PBEsol+U predicts that CuAgNaF4 in Pc (+4.5% shear strain between [010] and [001]) has a calculated band gap Eg of 1.40 eV. GW (G0W0@PBE) predicts that LiOH in Cmcm has a calculated band gap Eg of 6.71 eV. PBE+D3(BJ) gives ordered W0.5Mo0.5S0.75Se1.25 in Pm a calculated band gap Eg of 0.73 eV. optB86b-vdW gives Ti2CaPbO6 in R3m a calculated band gap Eg of 2.45 eV. rev-vdW-DF2 predicts that ScGe2SbTe5 in P3m1 (at 0.5 GPa) has a calculated band gap Eg of 0.35 eV. HSE06 gives SnTiPb2O6 in P4/mmm a calculated band gap Eg of 3.07 eV. PBE0 predicts that TiGeO4 in Cmmm has a calculated band gap Eg of 3.49 eV. PBEsol predicts that Pb3Ge2Te5 in R-3m has a calculated band gap Eg of 0.47 eV.